Computed values

Pd4Pt4Cd in I4/mmm, (301) facet
functional: r2SCAN meta-GGA
surface energy: 1.53 J/m²